naquite (FeSi), (001) face, slab thickness = 11.1 Å by GGA-PBE (remark: doubtful) => work function 4.6 eV